Computed values

crystal & symmetry & system & method & largest screened d-shell local moment in the paramagnetic phase [Bohr magnetons] & largest equal-time local magnetic moment of any d shell [Bohr magnetons] \\
\hline
Fe2GaAl & Pm-3m & neutral Fe-on-Ga antisite (site 2 of 2), 32-atom cell & PBEsol+DMFT & 2.446 & 2.705 \\